Simulation summary

When a Ga atom (bonded to 5 O; to 4 O without the defect; 2.65 Å from the defect) at interstitial H (charge -1; as a hydroxyl; nearest metals Ga at 2.4 Å, Ga at 2.4 Å, Ga at 2.6 Å, Ga at 2.9 Å and Ga at 3.0 Å) in amorphous Ga-Zn mixed oxide with a molar Ga-to-Zn ratio of 2:1 is calculated with r2SCAN (remark: such values missed their lab check; a learned potential made the glass; metals trap two of the electrons; includes a lasting rearrangement of the glass; the sign means little, as η is near 1), the ⁷¹Ga quadrupolar coupling constant C_Q is -5.5 MHz and the quadrupolar asymmetry parameter η_Q is 0.93.

When Pb substituting for Cu at the Σ9 (221)[1-10] symmetric tilt grain boundary in fcc Cu (one Pb atom per 0.39 nm² of boundary, pulled along its normal at 0 K with the lateral lattice held, 80-site bicrystal 5.1 Å across at its narrowest with boundaries 12 Å apart) is calculated with r2SCAN (remark: not checked against measurements), the last normal stress before it first gives way is 1.1 GPa.

When interstitial F in a stack of amorphous HfO2 and amorphous SiO2 between TiN(001) electrodes with 1.7 more O per nm² (2.6 Å inside the electrode from interface 1 (with the amorphous HfO2), 8.6×10¹³ per cm²) is calculated with LAK (remark: one site in one model), the Bader charge of the F atom is -0.84 e.

When an ordered monolayer of the sulfonic acid C4H10O3S (R-SO3H → RSO3* + H*, R = butyl, H* on a surface anion) on adsorbate-free monoclinic ZrO₂(1̄11) surface (areal density 2.25 nm⁻², 1-molecule supercell) is calculated with optB88-vdW on rev-vdW-DF2 geometries (remark: not checked against measurements), the SAM formation energy per molecule vs the unfunctionalized surface and gas-phase precursor (negative if exothermic) is -3.50 eV.

We ran HSE06 on r2SCAN geometries on an O atom (bonded to 1 In and 2 Ga; 2.57 Å from the defect) at an O vacancy holding one H (charge -1; as H on metal; the missing O was bonded to 3 Ga; nearest metals Ga at 1.9 Å, Ga at 2.2 Å, Ga at 2.5 Å, Ga at 2.5 Å and Ga at 2.9 Å) in amorphous In-Ga mixed oxide with a molar In-to-Ga ratio of 1:2 (remark: such values missed their lab check; a learned potential made the glass; metals trap two of the electrons, and in HSE06 such forms are almost never as stable as charge +1; includes a lasting rearrangement of the glass) and found that its ¹⁷O NMR quadrupolar coupling parameter C_Q is 4.53 MHz.

When one Ta adatom on freestanding perfect h-BN monolayer with the in-plane lattice expanded by 2% biaxially (initial adsorption site, periodic layer of 72 atoms per supercell) is calculated with HSE06+rVV10 on r2SCAN+rVV10 geometries, the E_HOMO − E_vac (atom side) is -4.35 eV and the E_LUMO − E_vac (atom side) is -2.46 eV.

We ran HISS on oxygen vacancy (V_O) in the vicinity of the HfO₂/Ge(001) interface (5.7 Å into the amorphous HfO2 from interface 1, the upper (001) face of Ge against HfO2, at a site bonded to 3 Hf, Fermi level at the VBM of Ge, against O2 molecules) (remark: one site in one model; a lower structure may be missing; not checked against measurements) and found that its defect formation energy in charge state +2 is 1.56 eV.

When one impact of a neutral 25 eV H atom on amorphous SiO₂ with 4.1 Si-CH₃ per nm² (normal incidence, trajectory passing 0.98 Å from a H atom 1.2 Å above the top and 1.54 Å from a H atom 1.4 Å above the top, slab at 0 K, depth measured down from the host's highest atom, negative above it) is calculated with r2SCAN molecular dynamics (remark: one trajectory, not a mean; a learned potential made the glass), the potential energy gain after 0.1 fs is -0.02 eV, the potential energy gain after 1 fs is -0.01 eV, the potential energy gain after 2 fs is 0.09 eV, the potential energy gain after 2.9 fs is 0.53 eV, the potential energy gain after 3.8 fs is 1.45 eV and the potential energy gain after 4.7 fs is 1.81 eV.

We ran rev-vdW-DF2 on an ordered monolayer of the sulfonic acid C4H10O3S (R-SO3H → RSO3* + ½ H2, R = butyl) on pristine Al(111) (areal density 4.15 nm⁻², 2-molecule supercell) (remark: not checked against measurements; a thicker slab binds a little more weakly) and found that its SAM formation energy per molecule vs the unfunctionalized surface and gas-phase precursor (negative if exothermic) is -2.42 eV and its ΔE_rxn per unit area (vs uncoated surface + gas, negative if exothermic) is -10.0 eV/nm².

When an H atom (neighbours In at 1.87 Å (which has 5 O), In at 1.99 Å (5 O); nearest O at 2.45 and 2.66 Å) at an O vacancy holding one H (charge +1; as H on metal; the missing O was bonded to 4 In; nearest metals In at 1.9 Å, In at 2.1 Å, In at 2.4 Å, In at 2.6 Å and In at 3.3 Å) in amorphous In-Zn mixed oxide with a molar In-to-Zn ratio of 2:1 is calculated with HSE06 on r2SCAN geometries (remark: such values missed their lab check, which had only other elements; a learned potential made the glass), the NQCC C_Q for ²H is 0.059 MHz and the quadrupolar asymmetry parameter η_Q is 0.13.

When the ligand transfer F* + BCl3 → Cl* + BFCl2, which hands Cl to the added Zn atom (originally bonded to 5 F) on ZnF₂(110) with one added ZnF₂ unit (1.65 nm² supercell) is calculated with ωB97M-V//r2SCAN+rVV10 (remark: r2SCAN+rVV10 missed its lab check on barriers; the product has a lower form), the overall barrier including desorption (largest rise from any state to a later one) is 0.82 eV.

We ran r2SCAN+rVV10 on the InP(110)-supported Zn_6 cluster (bare support) (most favorable adsorption geometry found, cluster unreacted with the surface) (remark: this method missed its lab check; the intact adatom is only metastable; the flat form isn't level) and found that its E_b/n relative to isolated adatoms (positive = attractive) is 0.08 eV and its dissociation energy for loss of one atom as an isolated adatom is 0.23 eV.

When the recoil ejection of W from the surface of initially clean W(110) with 3.5 O atoms added per nm² (one trajectory following a 12.17 eV push of W directly away from the surface along its normal, 10 W-W and 1 W-O bonds holding it, 1.15 Å beneath the uppermost atom, 0.85 nm² cell at 0 K) is calculated with r2SCAN molecular dynamics, the outward normal displacement of W at t = 15.54 fs is 0.54 Å, the outward normal displacement of W at t = 32.35 fs is 1.08 Å, the outward normal displacement of W at t = 47.31 fs is 1.51 Å, the outward normal displacement of W at t = 68.31 fs is 2.05 Å, the outward normal displacement of W at t = 89.31 fs is 2.51 Å and the outward normal displacement of W at t = 116.31 fs is 3.01 Å.

When C replacing Si at the coincidence-site interface joining the (001) face of B20 CoSi to the (110) face of body-centred cubic Ta (1 solute per 1.15 nm², 6:15 surface unit cell match, twist angle 1°, Ta strain 2.7% and -3.2%) is calculated with r2SCAN (remark: this method missed its lab check; an idealized interface, with no sites tried inside the Ta; r2SCAN probably overstates its magnetism; a lower structure may exist; a lower, rearranged form isn't counted; may not be fully relaxed; the host has moments that may be an artifact; the interface was relaxed in a higher electronic state; the conductor would break within itself first), the ΔW_sep per solute atom (Rice-Wang), solute on the CoSi fracture surface, negative for embrittlement is 1.57 eV and the change in Griffith work of interfacial separation due to the solute, per unit area, solute on the CoSi free surface after cleavage is 0.22 J/m2.

When one adsorbed Na atom on an Zn(0001) substrate is calculated with transition-state theory on r2SCAN+rVV10 (remark: this method missed its lab check on barriers; a barrier under about 0.01 eV isn't resolved; only a scale, as the barrier is under 3 kT), the jump rate per path along the easiest diffusion direction at 25 °C is 1.1e+12 s⁻¹, the jump rate per path along the easiest diffusion direction at 100 °C is 1.2e+12 s⁻¹, the jump rate per path along the easiest diffusion direction at 250 °C is 1.2e+12 s⁻¹ and the jump rate per path along the easiest diffusion direction at 400 °C is 1.2e+12 s⁻¹.

We ran optB88-vdW//rev-vdW-DF2 on the decomposition of SiH₂I₂* to SiHI₂* + H* over silicon-terminated CoSi₂(111) with preadsorbed iodine (6.3 atoms/nm²) (supercell area of 1.12 nm²) (remark: the same calculation in rev-vdW-DF2 missed its lab check on clean surfaces' barriers; the layer has a lower arrangement that the search missed; the clean surface's value is doubtful) and found that its transition-state destabilisation relative to the clean surface, both energies referenced to the gas (positive = less stable) is 0.67 eV.